| Crystal | Symmetry | Case | Theory | Surface tellurium vacancy formation energy [eV] |
|---|---|---|---|---|
| orthorhombic MgSc$_2$HfTe$_6$ | Fdd2 | - | r²SCAN+rVV10 | 2.47 |
| rhombohedral Y$_2$GeTe$_4$ | R-3m | element: Te | r²SCAN+rVV10 | 3.63 |